Computed values

Calculations on a BiCuSr(112̄0) slab in R3m (4.6 Å slab) with HSE06 (remark: doubtful: it includes the strain energy of another functional's geometry) yield a surface energy of 0.55 J/m².
Calculations on a TaTi₂(101̄1) slab in P6/mmm (4.5 Å slab) with HSE06 yield a calculated band gap of 0.00 eV.
With HSE06, we obtain for the (110) surface of Ti4VGa5 in P4/mmm (7.7 Å film) (remark: doubtful: it includes the strain energy of another functional's geometry) a surface energy of 1.71 J/m².
With PBEsol, we obtain for CdPbS₂ in P1 a lattice constant a of 3.996 Å, a lattice constant b of 6.918 Å and a lattice constant c of 10.55 Å.
With rVV10, we obtain for a sheet of CuTeSeCl in P21/c (1 layer) an electron affinity of 4.52 eV.
Calculations on a Cl atom occupying a N lattice site (Cl_N) (site 2 of 3) in Zr₄Hf₃N₇ in R3 (1/14 substitution) with MACE-MPA-0 (machine-learned potential) yield a substitution energy of 4.12 eV.
Calculations on a Ti atom occupying a Hf lattice site (Ti_Hf) in Ga₆MoHf in P4/mmm (1/4 substitution) with PBEsol yield a substitution energy of -0.04 eV.
Calculations on an In atom occupying a Sn lattice site (In_Sn) (site 1 of 3) in Sn₃Bi₂As₆ in Cm (1/9 substitution) with LDA (remark: doubtful: it includes the strain energy of another functional's geometry) yield a substitution energy of -0.15 eV.
Calculations on a Zn atom occupying a Cu lattice site (Zn_Cu) in CuCa₄ in Cc (1/6 substitution) with r2SCAN yield a lattice constant a of 9.682 Å, a lattice constant b of 9.687 Å, a lattice constant c of 7.391 Å, a mean distance from the doped site to its 8 nearest neighbours of 3.224 Å and a change in volume per atom of 0.773 %.
With r2SCAN, we obtain for an In atom occupying a P lattice site (In_P) (site 2 of 5) in beryllium diphosphide in C2/c (1/32 substitution) a lattice constant a of 10.07 Å, a lattice constant b of 10.19 Å, a lattice constant c of 7.964 Å, a mean distance from the doped site to its 4 nearest neighbours of 2.500 Å and a change in volume per atom of 1.810 %.
With HSE06, we obtain for a silver tellurite(001) slab in P2₁/c (7.2 Å slab) an electron affinity of 2.80 eV.
Calculations on a Se atom occupying a Te lattice site (Se_Te) in WC-type zirconium monotelluride (1/18 substitution) with PBEsol yield a density of states within about 0.4 eV of the Fermi level of 0.250 states/eV per atom.